Q: What does harmonic transition-state theory on r2SCAN+rVV10//rev-vdW-DF2 give for CCHCHCHCCHO* → CCHCHCHC* + HCO* on Ir(211) (remark: the same calculation in rev-vdW-DF2 missed its lab check on barriers)?
A: The log10 of the forward rate constant in s⁻¹ (200 °C) is 5.4, the log10 of the forward rate constant in s⁻¹ (300 °C) is 6.9, the log10 of the forward rate constant in s⁻¹ (400 °C) is 7.9 and the log10 of the backward rate constant in s⁻¹ (300 °C, per site at unit coverages) is -0.1.

Task: estimate the harmonic transition-state theory on optB88-vdW//rev-vdW-DF2 result for CCHCHC(CH)CHC* + O* → CCHCHC(C)CHC* + OH* on Ru(0001) (remark: the same calculation in rev-vdW-DF2 missed its lab check on barriers).
Answer: log10 of the forward rate constant in s⁻¹ (200 °C, per site at unit coverages) -2.6, log10 of the forward rate constant in s⁻¹ (300 °C, per site at unit coverages) 0.2, log10 of the forward rate constant in s⁻¹ (400 °C, per site at unit coverages) 2.1 and log10 of the backward rate constant in s⁻¹ (300 °C, per site at unit coverages) 4.3

Q: What does harmonic transition-state theory on RPBE//rev-vdW-DF2 give for surface decomposition of AlClF$_2$* to AlF$_2$* + Cl* on the Al termination of Al$_3$Ta(110)?
A: The log10 of the forward rate constant in s⁻¹ (200 °C) is 6.2, the log10 of the forward rate constant in s⁻¹ (300 °C) is 7.4, the log10 of the forward rate constant in s⁻¹ (400 °C) is 8.2, the log10 of the backward rate constant in s⁻¹ (300 °C, per site at unit coverages) is 12.1 and the log10 of the reaction probability per collision from the gas (300 °C) is 0.0.

Q: What does harmonic transition-state theory on RPBE//rev-vdW-DF2 give for the reaction CH2F2* → CHF2* + H* on Rh(111) (remark: the reactant is unbound in this method, so this means little)?
A: The log10 of the forward rate constant in s⁻¹ (200 °C) is 3.8, the log10 of the forward rate constant in s⁻¹ (300 °C) is 5.2 and the log10 of the forward rate constant in s⁻¹ (400 °C) is 6.2.

Q: What does harmonic transition-state theory on optB88-vdW//rev-vdW-DF2 give for the reaction H2* → 2 H* on Al-terminated RuAl(100) precovered with 14.9 F per nm² (1.07 nm² of surface per periodic cell) (remark: the same calculation in rev-vdW-DF2 missed its lab check on clean surfaces' barriers; the surface itself rearranges)?
A: The log10 of the forward rate constant in s⁻¹ (200 °C) is -7.3, the log10 of the forward rate constant in s⁻¹ (300 °C) is -4.4, the log10 of the forward rate constant in s⁻¹ (400 °C) is -2.3, the log10 of the backward rate constant in s⁻¹ (300 °C, per site at unit coverages) is -7.1 and the log10 of the reaction probability per collision from the gas (300 °C, if the layer doesn't block it) is -16.1.

Task: estimate the harmonic transition-state theory on RPBE//rev-vdW-DF2 result for the reaction CHCO* → CHC* + O* on Mo(111).
Answer: log10 of the forward rate constant in s⁻¹ (200 °C) 5.7, log10 of the forward rate constant in s⁻¹ (300 °C) 7.0, log10 of the forward rate constant in s⁻¹ (400 °C) 8.0 and log10 of the backward rate constant in s⁻¹ (300 °C, per site at unit coverages) -1.0

Q: What does harmonic transition-state theory on RPBE//rev-vdW-DF2 give for the surface reaction Mo(HF)(NH)F$_2$(ads) → Mo(NH)F$_2$(ads) + HF(ads) on Mo/N-terminated β-Mo$_2$N(001)?
A: The log10 of the forward rate constant in s⁻¹ (200 °C) is 10.1, the log10 of the forward rate constant in s⁻¹ (300 °C) is 10.7, the log10 of the forward rate constant in s⁻¹ (400 °C) is 11.1 and the log10 of the backward rate constant in s⁻¹ (300 °C, per site at unit coverages) is 5.3.

Task: estimate the harmonic transition-state theory on r2SCAN+rVV10//rev-vdW-DF2 result for the decomposition of chemisorbed or physisorbed AlHF to surface-bound AlH and F on Al/Co-terminated CoAl(110) (remark: the same calculation in rev-vdW-DF2 missed its lab check on barriers; the slab's lower magnetic state isn't used).
Answer: log10 of the forward rate constant in s⁻¹ (200 °C) -5.0, log10 of the forward rate constant in s⁻¹ (300 °C) -1.9, log10 of the forward rate constant in s⁻¹ (400 °C) 0.3 and log10 of the backward rate constant in s⁻¹ (300 °C, per site at unit coverages) 11.5

Q: What does harmonic transition-state theory on r2SCAN+rVV10//rev-vdW-DF2 give for the reaction Ti(N(CH3)2)* → Ti(CH3NCH2)* + H* on Al-terminated γ-TiAl(110) (remark: the same calculation in rev-vdW-DF2 missed its lab check on barriers; the energy of spin polarization is rev-vdW-DF2's; the barrier may be too low, as DFT didn't follow the whole path; the slab's lower magnetic state isn't used)?
A: The log10 of the forward rate constant in s⁻¹ (200 °C) is 7.9, the log10 of the forward rate constant in s⁻¹ (300 °C) is 8.8 and the log10 of the forward rate constant in s⁻¹ (400 °C) is 9.4.

Task: estimate the harmonic transition-state theory on rev-vdW-DF2 result for CH$_2$CHCH(ads) → CHCHCH(ads) + H(ads) on Si-terminated tetragonal MoSi$_2$(112) (remark: this method missed its lab check on barriers).
Answer: log10 of the forward rate constant in s⁻¹ (200 °C) -0.5, log10 of the forward rate constant in s⁻¹ (300 °C) 1.9, log10 of the forward rate constant in s⁻¹ (400 °C) 3.6 and log10 of the backward rate constant in s⁻¹ (300 °C, per site at unit coverages) 3.6

Task: estimate the harmonic transition-state theory on rev-vdW-DF2 result for the reaction HCl* → Cl* + H* on Si-terminated C54-TiSi2(111) precovered with 7.3 Cl per nm² (1.36 nm² of surface per periodic cell) (remark: this method missed its lab check on clean surfaces' barriers; the surface itself rearranges; the layer rearranges into a lower form than its reference; the layer has a lower arrangement that the search missed; counts from the reactant's rearranged layer; the top may be too high, as its layer is in a higher form than the reactant's; may include a further rebuilding of the surface).
Answer: log10 of the forward rate constant in s⁻¹ (200 °C) 9.4, log10 of the forward rate constant in s⁻¹ (300 °C) 9.7 and log10 of the forward rate constant in s⁻¹ (400 °C) 10.0

Task: estimate the harmonic transition-state theory on r2SCAN+rVV10//rev-vdW-DF2 result for the reaction C2H4* → 2 CH2* on Si-terminated IrSi(011) (axes b < a < c) (remark: the same calculation in rev-vdW-DF2 missed its lab check on barriers).
Answer: log10 of the forward rate constant in s⁻¹ (200 °C) -4.1, log10 of the forward rate constant in s⁻¹ (300 °C) -1.1, log10 of the forward rate constant in s⁻¹ (400 °C) 1.0, log10 of the backward rate constant in s⁻¹ (300 °C, per site at unit coverages) -1.0 and log10 of the reaction probability per collision from the gas (300 °C) -6.0

Task: estimate the harmonic transition-state theory on RPBE//rev-vdW-DF2 result for the reaction SiCl3CH3* → CH3* + SiCl3* on Si-terminated TiSi(210) (axes b < c < a) (remark: a lower path, on which other bonds change too, may exist; the reactant is unbound in this method, so this means little).
Answer: log10 of the forward rate constant in s⁻¹ (200 °C) -12.6, log10 of the forward rate constant in s⁻¹ (300 °C) -8.3 and log10 of the forward rate constant in s⁻¹ (400 °C) -5.2

Q: What does harmonic transition-state theory on optB88-vdW//rev-vdW-DF2 give for the reaction Ni(dmap)* + H* → Ni* + Hdmap* on Al/Ni-terminated NiAl(110) (Hdmap: 1-dimethylamino-2-propanol, dmap: 1-dimethylamino-2-propoxide) (remark: the same calculation in rev-vdW-DF2 missed its lab check on barriers)?
A: The log10 of the forward rate constant in s⁻¹ (200 °C, per site at unit coverages) is -4.5, the log10 of the forward rate constant in s⁻¹ (300 °C, per site at unit coverages) is -1.4, the log10 of the forward rate constant in s⁻¹ (400 °C, per site at unit coverages) is 0.7 and the log10 of the backward rate constant in s⁻¹ (300 °C, per site at unit coverages) is 9.4.